| Crystal | Symmetry | System | Functional | Result | lab value |
|---|---|---|---|---|---|
| θ-Al<sub>2</sub>O<sub>3</sub> | C2/m | neutral oxygen-site vacancy (V<sub>O</sub>) (site 1 of 3), calculated in a cell of 30 atoms | PBE0@PBE | calculated widest gap near the Fermi level 5.211 eV; calculated gap between filled and empty levels 5.211 eV | undoped Al2O3 (θ, C2/m): band gap = 7.4 eV |
| β-NaFeO2-type LiGaS<sub>2</sub> | - | (010) surface, 11.8 Å thick film | PBEsol | ionization energy 6.39 eV | - |